formula	space group	system	method	remark	result
WO2F2	Cmcm	hole carriers	r2SCAN+SOC	-	900 K Seebeck coefficient when doped to 1e+18 carriers per cubic centimeter 756 μV K⁻¹; 900 K Seebeck coefficient when doped to 1e+19 carriers per cubic centimeter 558 μV K⁻¹; 900 K Seebeck coefficient when doped to 1e+20 carriers per cubic centimeter 359 μV K⁻¹; 900 K Seebeck coefficient when doped to 1e+21 carriers per cubic centimeter 162 μV K⁻¹
Ba2CaUO6	P2_1/c	n-type carriers	r2SCAN+SOC	The electrons are so heavy that they may hop rather than move in bands, which the calculation assumes	900 K Seebeck coefficient when doped to 1e+18 carriers per cubic centimeter -814 μV K⁻¹; 900 K Seebeck coefficient when doped to 1e+19 carriers per cubic centimeter -615 μV K⁻¹; 900 K Seebeck coefficient when doped to 1e+20 carriers per cubic centimeter -416 μV K⁻¹; 900 K Seebeck coefficient when doped to 1e+21 carriers per cubic centimeter -211 μV K⁻¹
Ca2Ni3O8	C2/m	hole carriers	r2SCAN+U+SOC	The undoped crystal's own electrons and holes change the coefficient by 10 μV/K or more up to 10¹⁹ per cm³ at 900 K, and the second set's often at heavier doping and lower temperature too. Those values hang on the gap, and on giving electrons and holes the same relaxation time. HSE06 gives these bands a gap of 2.47 eV	900 K Seebeck coefficient when doped to 1e+18 carriers per cubic centimeter 88 μV K⁻¹; 900 K Seebeck coefficient when doped to 1e+19 carriers per cubic centimeter 564 μV K⁻¹; 900 K Seebeck coefficient when doped to 1e+20 carriers per cubic centimeter 398 μV K⁻¹; 900 K Seebeck coefficient when doped to 1e+21 carriers per cubic centimeter 204 μV K⁻¹
Ba3In2P4	C2/c	n-type carriers	HSE06+SOC	-	900 K Seebeck coefficient when doped to 1e+18 carriers per cubic centimeter -719 μV K⁻¹; 900 K Seebeck coefficient when doped to 1e+19 carriers per cubic centimeter -521 μV K⁻¹; 900 K Seebeck coefficient when doped to 1e+20 carriers per cubic centimeter -326 μV K⁻¹; 900 K Seebeck coefficient when doped to 1e+21 carriers per cubic centimeter -143 μV K⁻¹
CaAgScF6	P4_2nm	hole carriers	r2SCAN+SOC	The holes are so heavy that they may hop rather than move in bands, which the calculation assumes	900 K Seebeck coefficient when doped to 1e+18 carriers per cubic centimeter 830 μV K⁻¹; 900 K Seebeck coefficient when doped to 1e+19 carriers per cubic centimeter 631 μV K⁻¹; 900 K Seebeck coefficient when doped to 1e+20 carriers per cubic centimeter 432 μV K⁻¹; 900 K Seebeck coefficient when doped to 1e+21 carriers per cubic centimeter 229 μV K⁻¹
ordered PbZr0.25Ti0.75O3	I4mm	hole carriers	r2SCAN+SOC	-	900 K Seebeck coefficient when doped to 1e+18 carriers per cubic centimeter 641 μV K⁻¹; 900 K Seebeck coefficient when doped to 1e+19 carriers per cubic centimeter 443 μV K⁻¹; 900 K Seebeck coefficient when doped to 1e+20 carriers per cubic centimeter 250 μV K⁻¹; 900 K Seebeck coefficient when doped to 1e+21 carriers per cubic centimeter 93 μV K⁻¹
SrNb2O6	Pbam	electrons	r2SCAN+SOC	-	900 K Seebeck coefficient when doped to 1e+18 carriers per cubic centimeter -655 μV K⁻¹; 900 K Seebeck coefficient when doped to 1e+19 carriers per cubic centimeter -457 μV K⁻¹; 900 K Seebeck coefficient when doped to 1e+20 carriers per cubic centimeter -263 μV K⁻¹; 900 K Seebeck coefficient when doped to 1e+21 carriers per cubic centimeter -99 μV K⁻¹
Ba5Bi2O2	P4/mmm	n-type carriers	HSE06+SOC	-	900 K Seebeck coefficient when doped to 1e+18 carriers per cubic centimeter -6 μV K⁻¹; 900 K Seebeck coefficient when doped to 1e+19 carriers per cubic centimeter -140 μV K⁻¹; 900 K Seebeck coefficient when doped to 1e+20 carriers per cubic centimeter -121 μV K⁻¹
BiCuO3	Pnma	hole carriers	r2SCAN+SOC	The undoped crystal's own electrons and holes change the coefficient by 10 μV/K or more up to 10¹⁸ per cm³ at 600 K and up to 10²⁰ at 900 K, and the second set's often at heavier doping and lower temperature too. Those values, of which some even have their sign reversed, hang on the gap, and on giving electrons and holes the same relaxation time. r2SCAN usually makes a gap too narrow. HSE06 gives these bands a gap of 1.58 eV	900 K Seebeck coefficient when doped to 1e+18 carriers per cubic centimeter -41 μV K⁻¹; 900 K Seebeck coefficient when doped to 1e+19 carriers per cubic centimeter 192 μV K⁻¹; 900 K Seebeck coefficient when doped to 1e+20 carriers per cubic centimeter 406 μV K⁻¹; 900 K Seebeck coefficient when doped to 1e+21 carriers per cubic centimeter 224 μV K⁻¹
LaYO3	Imma	hole carriers	HSE06+SOC	-	900 K Seebeck coefficient when doped to 1e+18 carriers per cubic centimeter 795 μV K⁻¹; 900 K Seebeck coefficient when doped to 1e+19 carriers per cubic centimeter 597 μV K⁻¹; 900 K Seebeck coefficient when doped to 1e+20 carriers per cubic centimeter 401 μV K⁻¹; 900 K Seebeck coefficient when doped to 1e+21 carriers per cubic centimeter 225 μV K⁻¹
CaYAlO4	I4mm	hole carriers	r2SCAN+SOC	-	900 K Seebeck coefficient when doped to 1e+18 carriers per cubic centimeter 748 μV K⁻¹; 900 K Seebeck coefficient when doped to 1e+19 carriers per cubic centimeter 550 μV K⁻¹; 900 K Seebeck coefficient when doped to 1e+20 carriers per cubic centimeter 354 μV K⁻¹; 900 K Seebeck coefficient when doped to 1e+21 carriers per cubic centimeter 182 μV K⁻¹
ordered Cs0.25K0.25Na0.5Li3SiO4	I4/m	hole carriers	HSE06+SOC	-	900 K Seebeck coefficient when doped to 1e+18 carriers per cubic centimeter 816 μV K⁻¹; 900 K Seebeck coefficient when doped to 1e+19 carriers per cubic centimeter 618 μV K⁻¹; 900 K Seebeck coefficient when doped to 1e+20 carriers per cubic centimeter 420 μV K⁻¹; 900 K Seebeck coefficient when doped to 1e+21 carriers per cubic centimeter 223 μV K⁻¹
V2MoO8	Cmm2	n-type carriers	HSE06+SOC	-	900 K Seebeck coefficient when doped to 1e+18 carriers per cubic centimeter -717 μV K⁻¹; 900 K Seebeck coefficient when doped to 1e+19 carriers per cubic centimeter -519 μV K⁻¹; 900 K Seebeck coefficient when doped to 1e+20 carriers per cubic centimeter -323 μV K⁻¹; 900 K Seebeck coefficient when doped to 1e+21 carriers per cubic centimeter -139 μV K⁻¹
ordered CdTe0.25Se0.75	P-43m	hole carriers	r2SCAN+SOC	The undoped crystal's own electrons and holes change the coefficient by 10 μV/K or more up to 10¹⁸ per cm³ at 900 K, and the second set's often at heavier doping and lower temperature too. Those values hang on the gap, and on giving electrons and holes the same relaxation time. r2SCAN usually makes a gap too narrow. HSE06 gives these bands a gap of 1.21 eV	900 K Seebeck coefficient when doped to 1e+18 carriers per cubic centimeter 505 μV K⁻¹; 900 K Seebeck coefficient when doped to 1e+19 carriers per cubic centimeter 463 μV K⁻¹; 900 K Seebeck coefficient when doped to 1e+20 carriers per cubic centimeter 273 μV K⁻¹; 900 K Seebeck coefficient when doped to 1e+21 carriers per cubic centimeter 121 μV K⁻¹
SrCaMgAs2	Cmc2_1	hole carriers	HSE06+SOC	-	900 K Seebeck coefficient when doped to 1e+18 carriers per cubic centimeter 573 μV K⁻¹; 900 K Seebeck coefficient when doped to 1e+19 carriers per cubic centimeter 377 μV K⁻¹; 900 K Seebeck coefficient when doped to 1e+20 carriers per cubic centimeter 199 μV K⁻¹; 900 K Seebeck coefficient when doped to 1e+21 carriers per cubic centimeter 88 μV K⁻¹
akimotoite (MgSiO3)	-	n-type carriers	HSE06+SOC	-	900 K Seebeck coefficient when doped to 1e+18 carriers per cubic centimeter -518 μV K⁻¹; 900 K Seebeck coefficient when doped to 1e+19 carriers per cubic centimeter -322 μV K⁻¹; 900 K Seebeck coefficient when doped to 1e+20 carriers per cubic centimeter -143 μV K⁻¹
BaSF	C2/m	hole carriers	HSE06+SOC	-	900 K Seebeck coefficient when doped to 1e+18 carriers per cubic centimeter 804 μV K⁻¹; 900 K Seebeck coefficient when doped to 1e+19 carriers per cubic centimeter 605 μV K⁻¹; 900 K Seebeck coefficient when doped to 1e+20 carriers per cubic centimeter 406 μV K⁻¹; 900 K Seebeck coefficient when doped to 1e+21 carriers per cubic centimeter 205 μV K⁻¹
Ca3MgO4	Cmmm	n-type carriers	HSE06+SOC	-	900 K Seebeck coefficient when doped to 1e+18 carriers per cubic centimeter -655 μV K⁻¹; 900 K Seebeck coefficient when doped to 1e+19 carriers per cubic centimeter -458 μV K⁻¹; 900 K Seebeck coefficient when doped to 1e+20 carriers per cubic centimeter -269 μV K⁻¹; 900 K Seebeck coefficient when doped to 1e+21 carriers per cubic centimeter -120 μV K⁻¹
Ca3Ta4O12F2	R-3m	hole carriers	HSE06+SOC	-	900 K Seebeck coefficient when doped to 1e+18 carriers per cubic centimeter 819 μV K⁻¹; 900 K Seebeck coefficient when doped to 1e+19 carriers per cubic centimeter 620 μV K⁻¹; 900 K Seebeck coefficient when doped to 1e+20 carriers per cubic centimeter 422 μV K⁻¹; 900 K Seebeck coefficient when doped to 1e+21 carriers per cubic centimeter 222 μV K⁻¹
Ca3Al2As4	C2/c	holes	HSE06+SOC	-	900 K Seebeck coefficient when doped to 1e+18 carriers per cubic centimeter 525 μV K⁻¹; 900 K Seebeck coefficient when doped to 1e+19 carriers per cubic centimeter 330 μV K⁻¹; 900 K Seebeck coefficient when doped to 1e+20 carriers per cubic centimeter 156 μV K⁻¹; 900 K Seebeck coefficient when doped to 1e+21 carriers per cubic centimeter 54 μV K⁻¹
melilite-type Ba2MgSi2O7	-	hole carriers	HSE06+SOC	The holes are so heavy that they may hop rather than move in bands, which the calculation assumes	900 K Seebeck coefficient when doped to 1e+18 carriers per cubic centimeter 858 μV K⁻¹; 900 K Seebeck coefficient when doped to 1e+19 carriers per cubic centimeter 659 μV K⁻¹; 900 K Seebeck coefficient when doped to 1e+20 carriers per cubic centimeter 461 μV K⁻¹; 900 K Seebeck coefficient when doped to 1e+21 carriers per cubic centimeter 262 μV K⁻¹
CaLa2Te4	I-42d	hole carriers	r2SCAN+SOC	-	900 K Seebeck coefficient when doped to 1e+18 carriers per cubic centimeter 648 μV K⁻¹; 900 K Seebeck coefficient when doped to 1e+19 carriers per cubic centimeter 452 μV K⁻¹; 900 K Seebeck coefficient when doped to 1e+20 carriers per cubic centimeter 263 μV K⁻¹; 900 K Seebeck coefficient when doped to 1e+21 carriers per cubic centimeter 108 μV K⁻¹
RbNdSe2	R-3m	n-type carriers	HSE06	-	900 K Seebeck coefficient when doped to 1e+18 carriers per cubic centimeter -674 μV K⁻¹; 900 K Seebeck coefficient when doped to 1e+19 carriers per cubic centimeter -476 μV K⁻¹; 900 K Seebeck coefficient when doped to 1e+20 carriers per cubic centimeter -281 μV K⁻¹; 900 K Seebeck coefficient when doped to 1e+21 carriers per cubic centimeter -114 μV K⁻¹
Sr4Ta2O9	P6_3/m	hole carriers	r2SCAN+SOC	The holes are so heavy that they may hop rather than move in bands, which the calculation assumes	900 K Seebeck coefficient when doped to 1e+18 carriers per cubic centimeter 837 μV K⁻¹; 900 K Seebeck coefficient when doped to 1e+19 carriers per cubic centimeter 639 μV K⁻¹; 900 K Seebeck coefficient when doped to 1e+20 carriers per cubic centimeter 440 μV K⁻¹; 900 K Seebeck coefficient when doped to 1e+21 carriers per cubic centimeter 242 μV K⁻¹
V2O5	Pnma	electrons	HSE06+SOC	-	900 K Seebeck coefficient when doped to 1e+18 carriers per cubic centimeter -803 μV K⁻¹; 900 K Seebeck coefficient when doped to 1e+19 carriers per cubic centimeter -605 μV K⁻¹; 900 K Seebeck coefficient when doped to 1e+20 carriers per cubic centimeter -406 μV K⁻¹; 900 K Seebeck coefficient when doped to 1e+21 carriers per cubic centimeter -208 μV K⁻¹
ZnPtTeO6	P-31c	hole carriers	HSE06+SOC	-	900 K Seebeck coefficient when doped to 1e+18 carriers per cubic centimeter 846 μV K⁻¹; 900 K Seebeck coefficient when doped to 1e+19 carriers per cubic centimeter 648 μV K⁻¹; 900 K Seebeck coefficient when doped to 1e+20 carriers per cubic centimeter 449 μV K⁻¹; 900 K Seebeck coefficient when doped to 1e+21 carriers per cubic centimeter 249 μV K⁻¹
YZn3N3	P6_3/mmc	n-type carriers	r2SCAN+SOC	-	900 K Seebeck coefficient when doped to 1e+18 carriers per cubic centimeter -409 μV K⁻¹; 900 K Seebeck coefficient when doped to 1e+19 carriers per cubic centimeter -226 μV K⁻¹; 900 K Seebeck coefficient when doped to 1e+20 carriers per cubic centimeter -82 μV K⁻¹
Tl2AlF5	Cmcm	n-type carriers	r2SCAN+SOC	-	900 K Seebeck coefficient when doped to 1e+18 carriers per cubic centimeter -647 μV K⁻¹; 900 K Seebeck coefficient when doped to 1e+19 carriers per cubic centimeter -450 μV K⁻¹; 900 K Seebeck coefficient when doped to 1e+20 carriers per cubic centimeter -258 μV K⁻¹; 900 K Seebeck coefficient when doped to 1e+21 carriers per cubic centimeter -95 μV K⁻¹
ordered GaAl2O5	Pnnm	n-type carriers	r2SCAN+SOC	-	900 K Seebeck coefficient when doped to 1e+18 carriers per cubic centimeter -725 μV K⁻¹; 900 K Seebeck coefficient when doped to 1e+19 carriers per cubic centimeter -527 μV K⁻¹; 900 K Seebeck coefficient when doped to 1e+20 carriers per cubic centimeter -329 μV K⁻¹; 900 K Seebeck coefficient when doped to 1e+21 carriers per cubic centimeter -136 μV K⁻¹
Li2ZnSnS4	Pc	hole carriers	r2SCAN+SOC	-	900 K Seebeck coefficient when doped to 1e+18 carriers per cubic centimeter 754 μV K⁻¹; 900 K Seebeck coefficient when doped to 1e+19 carriers per cubic centimeter 556 μV K⁻¹; 900 K Seebeck coefficient when doped to 1e+20 carriers per cubic centimeter 359 μV K⁻¹; 900 K Seebeck coefficient when doped to 1e+21 carriers per cubic centimeter 173 μV K⁻¹
Y3Mg2Sb3O14	R-3m	n-type carriers	HSE06+SOC	-	900 K Seebeck coefficient when doped to 1e+18 carriers per cubic centimeter -521 μV K⁻¹; 900 K Seebeck coefficient when doped to 1e+19 carriers per cubic centimeter -325 μV K⁻¹; 900 K Seebeck coefficient when doped to 1e+20 carriers per cubic centimeter -146 μV K⁻¹
Cr2ZrO8	P-3m1	hole carriers	r2SCAN+SOC	-	900 K Seebeck coefficient when doped to 1e+18 carriers per cubic centimeter 882 μV K⁻¹; 900 K Seebeck coefficient when doped to 1e+19 carriers per cubic centimeter 684 μV K⁻¹; 900 K Seebeck coefficient when doped to 1e+20 carriers per cubic centimeter 485 μV K⁻¹; 900 K Seebeck coefficient when doped to 1e+21 carriers per cubic centimeter 287 μV K⁻¹